Compound & System & Functional & Remark & Result \\
\hline
Ir(111)-(2×2)-O (θ = 1/4, fcc sites) & C atom (in C10H10Co2O4; bonded to O and 2 Co, and to Ir of the surface) of reacted dicobalt hexacarbonyl tert-butylacetylene (split into C10H10Co2O4 (on Ir), CO (on Ir and O) and CO2 (with O from the slab, with no bond to the surface)), surface concentration Γ = 0.98 nm⁻² & r²SCAN ΔSCF on r²SCAN+rVV10 geometries & its lab check passed, but had no case like this; other products may be lower & core-level C 1s binding energy (from the Fermi level, calibrated to one measured line) 285.40 eV \\
bare (110)-oriented molybdenum surface & C atom (bonded to 3 H and N, and to Mo of the surface) of intact adsorbed Ta(NMe2)5, surface concentration Γ = 0.89 nm⁻² & PBEsol ΔSCF on r²SCAN+rVV10 geometries & its lab check passed, but had no case like this; partly dissociated, with a bond stretched by over 18%; at best metastable, as a reacted form is lower & core-level C 1s binding energy (from the Fermi level, calibrated to one measured line) 285.39 eV \\
clean wz-ZnO(10$\bar{1}$0) surface & C atom (in C9H24HfN3; bonded to 2 H, N and C; one of 3 alike) of the adsorbed product of the step Hf(NEtMe)4 → Hf(NEtMe)3* + NEtMe*, surface concentration Γ = 0.75 nm⁻² & PBEsol ΔSCF on r²SCAN+rVV10 geometries & its lab check passed, but had no case like this; the product may have lower forms & core-level C 1s binding energy (from the vacuum level of the adsorbate-free surface, calibrated to one measured line) 290.77 eV \\
amorphous SiO2 with 4.1 OH per nm² & C atom (in CH3; bonded to 3 H, and to Si of the surface) of reacted AlMe3 (split into C2H6Al (on O) and CH3 (on Si)), coverage 0.69 per nm² & r²SCAN ΔSCF on r²SCAN+rVV10 geometries & its lab check passed, but had no case like this; one small patch, and a learned potential made the glass; the surface is metastable, as it has a lower form; other products may be lower & core-level C 1s binding energy (from the vacuum level of the adsorbate-free surface, calibrated to one measured line) 290.57 eV \\
clean RuAl(110) & C atom (bonded to 2 H, C and S) of intact adsorbed BuSH, surface concentration Γ = 1.00 nm⁻² & RPBE ΔSCF on r²SCAN+rVV10 geometries & its lab check passed, but had no case like this; at best metastable, as a reacted form is lower & core-level C 1s binding energy (from the Fermi level, calibrated to one measured line) 284.97 eV \\
(2×2)-O_hcp/Ru(0001) at θ_O = 0.25 & C atom (in C5H5; bonded to H and 2 C, and to Ru of the surface; C-C 1.42 to 1.46 Å, C-surface Ru 2.40 Å; one of 2 alike) of the adsorbed product of the step RuCp2 → Ru(C5H5)* + C5H5*, surface concentration Γ = 0.99 nm⁻² & RPBE ΔSCF on r²SCAN+rVV10 geometries & its lab check passed, but had no case like this; the product may have lower forms & core-level C 1s binding energy (from the Fermi level, calibrated to one measured line) 284.32 eV \\
gaseous 1-isopropylcyclopentadiene (iPrCpH) & C atom (bonded to 3 H and C; one of 2 alike), isolated gas-phase molecule & PBEsol ΔSCF on r²SCAN+rVV10 geometries & - & core-level C 1s binding energy (from the vacuum level, calibrated to one measured line) 290.37 eV; core-level C 1s binding-energy shift (relative to C bonded to 4 H in gaseous CH4) -0.47 eV \\
pristine CoSi$_{2}$(111) terminated by a complete Si–Co–Si triple layer & C atom (bonded to 3 H and C; one of 2 alike) of intact adsorbed SiH3(NEt2), surface concentration Γ = 0.91 nm⁻² & RPBE ΔSCF on r²SCAN+rVV10 geometries & its lab check passed, but had no case like this; at best metastable, as a reacted form is lower & core-level C 1s binding energy (from the Fermi level, calibrated to one measured line) 284.88 eV \\
amorphous Al$_{2}$O$_{3}$ bearing 7.2 fluorine atoms per square nanometer & C atom (bonded to 2 H and C, and to Al of the surface) of intact adsorbed AlEt3, surface concentration Γ = 0.90 nm⁻² & PBEsol ΔSCF on r²SCAN+rVV10 geometries & its lab check passed, but had no case like this; one small patch, and a learned potential made the glass; the surface is metastable, as it has a lower form; partly dissociated, with a bond stretched by over 18%; a bond of the surface opens & core-level C 1s binding energy (from the vacuum level of the adsorbate-free surface, calibrated to one measured line) 290.43 eV \\
pristine p(2×2)-reconstructed Si(100) with buckled dimers & C atom (bonded to O and 2 C, and to Si of the surface) of intact adsorbed acetylacetone (enol), surface concentration Γ = 0.85 nm⁻² & r²SCAN ΔSCF on r²SCAN+rVV10 geometries & at best metastable, as a reacted form is lower & core-level C 1s binding energy (from the vacuum level of the adsorbate-free surface, calibrated to one measured line) 290.64 eV \\
hydroxyl-covered monoclinic HfO$_{2}$($\bar{1}$11) with OH densities of 2.3 nm⁻² (terminal) and 2.3 nm⁻² (bridging) & C atom (bonded to 3 H and S) of intact adsorbed MeSO3H, surface concentration Γ = 0.76 nm⁻² & HSE06 ΔSCF on r²SCAN+rVV10 geometries & its lab check passed, but had no case like this; at best metastable, as a reacted form is lower & core-level C 1s binding energy (from the vacuum level of the adsorbate-free surface, calibrated to one measured line) 292.33 eV \\
clean NiSi(010) slab (Miller indices referred to the Pnma cell with b shortest) & C atom (in C8H13Pt; bonded to 3 H and C) of reacted Pt(MeCp)Me3 (split into C8H13Pt (on Si) and CH3 (on Si)), surface concentration Γ = 0.89 nm⁻² & RPBE ΔSCF on r²SCAN+rVV10 geometries & its lab check passed, but had no case like this; the thin slab distorts; the surface is metastable, as it has a lower form; other products may be lower; the hole is probably overscreened in this small cell; a charge-transfer final state, so the main line may lie higher & core-level C 1s binding energy (from the Fermi level, calibrated to one measured line) 285.86 eV \\
clean TiN(100) & C atom (in C4H12NSi; bonded to 3 H and N; one of 2 alike) of the adsorbed product of the step SiMe2(NMe2)2 → SiMe2(NMe2)* + NMe2*, surface concentration Γ = 0.86 nm⁻² & r²SCAN ΔSCF on r²SCAN+rVV10 geometries & its lab check passed, but had no case like this; the product may have lower forms; the hole is probably overscreened in this small cell & core-level C 1s binding energy (from the Fermi level, calibrated to one measured line) 286.49 eV \\
InGaZnO$_{4}$ (amorphous, 6.9 surface OH per nm²) & C atom (bonded to 2 O, and to O of the surface) of intact adsorbed CO2, surface concentration Γ = 0.86 nm⁻² & PBEsol ΔSCF on r²SCAN+rVV10 geometries & its lab check passed, but had no case like this; one small patch, and a learned potential made the glass; the surface is metastable, as it has a lower form; at best metastable, as a reacted form is lower; a bond of the surface opens & core-level C 1s binding energy (from the vacuum level of the adsorbate-free surface, calibrated to one measured line) 294.00 eV \\
gaseous tetrakis(dimethylamido)molybdenum (Mo(NMe2)4) & C atom (bonded to 3 H and N; one of 8 alike), isolated gas-phase molecule & HSE06 ΔSCF on r²SCAN+rVV10 geometries & its lab check passed, but lacked some of these elements & core-level C 1s binding energy (from the vacuum level, calibrated to one measured line) 290.63 eV; core-level C 1s binding-energy shift (relative to C bonded to 4 H in gaseous CH4) -0.21 eV \\
hydroxylated ($\bar{1}$11) surface of monoclinic ZrO$_{2}$ with 4.5 bridging OH groups per nm² & C atom (bonded to 3 H and N; one of 2 alike) of intact adsorbed SiMe3(NMe2), surface concentration Γ = 0.75 nm⁻² & PBEsol ΔSCF on r²SCAN+rVV10 geometries & its lab check passed, but had no case like this; a bond of the surface opens & core-level C 1s binding energy (from the vacuum level of the adsorbate-free surface, calibrated to one measured line) 289.99 eV \\
NH$_{2}$/NH-terminated β-Si$_{3}$N$_{4}$(0001) with 6.0 NH$_{2}$ nm⁻² and 6.0 NH nm⁻² & C atom (in C4H14N3Zr; bonded to 3 H and N; one of 4 alike) of the adsorbed product of the step N-Zr(NMe2)3* + NH3 → N-Zr(NH2)(NMe2)2* + HNMe2 (earlier: Zr(NMe2)4 binds at N-H and loses NMe2 as HNMe2), surface concentration Γ = 0.67 nm⁻² & r²SCAN ΔSCF on r²SCAN+rVV10 geometries & its lab check passed, but had no case like this; the product may have lower forms & core-level C 1s binding energy (from the vacuum level of the adsorbate-free surface, calibrated to one measured line) 289.21 eV \\
bare (110)-oriented tungsten surface & C atom (bonded to H, O and 2 C) of intact adsorbed iPrOH, surface concentration Γ = 0.88 nm⁻² & PBEsol ΔSCF on r²SCAN+rVV10 geometries & its lab check passed, but had no case like this & core-level C 1s binding energy (from the Fermi level, calibrated to one measured line) 286.78 eV \\
gaseous tris(acetylacetonato)aluminium (Al(acac)3) & C atom (bonded to H and 2 C; one of 3 alike), isolated gas-phase molecule & r²SCAN ΔSCF on r²SCAN+rVV10 geometries & its lab check passed, but lacked some of these elements & core-level C 1s binding energy (from the vacuum level, calibrated to one measured line) 289.33 eV; core-level C 1s binding-energy shift (relative to C bonded to 4 H in gaseous CH4) -1.51 eV; initial-state part of the C 1s shift (relative to C bonded to 4 H in gaseous CH4) -0.02 eV; final-state (screening) part of the C 1s shift (relative to C bonded to 4 H in gaseous CH4) -1.49 eV \\
gaseous ethylbenzene (PhEt) & C atom (bonded to 2 H and 2 C), isolated molecule & RPBE ΔSCF on r²SCAN+rVV10 geometries & - & core-level C 1s binding energy (from the vacuum level, calibrated to one measured line) 290.54 eV; core-level C 1s binding-energy shift (relative to C bonded to 4 H in gaseous CH4) -0.30 eV \\
gaseous 1-ethylcyclopentadiene (EtCpH) & C atom (bonded to H and 2 C; C-C 1.35 to 1.46 Å; the higher in binding energy of 2 such), isolated gas-phase molecule & r²SCAN ΔSCF on r²SCAN+rVV10 geometries & - & core-level C 1s binding energy (from the vacuum level, calibrated to one measured line) 290.08 eV; core-level C 1s binding-energy shift (relative to C bonded to 4 H in gaseous CH4) -0.77 eV; initial-state part of the C 1s shift (relative to C bonded to 4 H in gaseous CH4) 0.39 eV; final-state (screening) part of the C 1s shift (relative to C bonded to 4 H in gaseous CH4) -1.16 eV \\
bare AlN(10-10) & C atom (in C6H18HfN3; bonded to 3 H and N; C-N 1.46 Å) of the adsorbed product of the step Hf(NMe2)4 → Hf(NMe2)3* + NMe2*, coverage 1.08 per nm² & HSE06 ΔSCF on r²SCAN+rVV10 geometries & its lab check passed, but had no case like this; the product may have lower forms & core-level C 1s binding energy (from the vacuum level of the adsorbate-free surface, calibrated to one measured line) 290.32 eV \\
(001)-oriented anatase TiO$_{2}$ after surface hydroxylation (4.7 × 10¹⁴ terminal OH groups/cm²) & C atom (in C8H25HfN4; bonded to 3 H and N; one of 8 alike) of reacted Hf(NMe2)4 (turned into C8H25HfN4 (with H from the slab, on O and Ti)), surface concentration Γ = 0.78 nm⁻² & HSE06 ΔSCF on r²SCAN+rVV10 geometries & its lab check passed, but had no case like this; the real surface's full reconstruction is left out; other products may be lower & core-level C 1s binding energy (from the vacuum level of the adsorbate-free surface, calibrated to one measured line) 290.70 eV \\
bare (111)-oriented rhodium surface & C atom (bonded to H and 2 C, and to Rh of the surface; one of 3 alike) of intact adsorbed pyridine, surface concentration Γ = 1.01 nm⁻² & r²SCAN ΔSCF on r²SCAN+rVV10 geometries & its lab check passed, but had no case like this & core-level C 1s binding energy (from the Fermi level, calibrated to one measured line) 284.17 eV \\